First-principles data

According to r2SCAN, Li4FeN2 (Immm) (remark: doubtful: this method may have relaxed the cell to another structure than the given one) has a density of states within about 0.2 eV of the Fermi energy of 0.354 states/eV per atom, a DOS spin polarization near EF of 61.16 %, a maximum spin magnetic moment on a single atom of 2.294 μB and a μ_orb of the most magnetic element of 0.058 μB.